{"formula": "CsCdInCl6", "sg": "P312, No. 149", "xc": "DD-r2SCANH", "calculated VBM–CBM gap [eV]": 7.1}
{"formula": "LaLuAl2O6", "sg": "P-3m1, No. 164", "xc": "HSE", "calculated VBM–CBM gap [eV]": 5.0}